{"formula": "TiNi", "sg": "Pmma", "case": "at 9 GPa", "xc": "DFT (PBE)", "remark": "doubtful: it includes the strain energy of another functional's geometry", "enthalpy relative to the CsCl-type phase [meV/atom]": -32.07}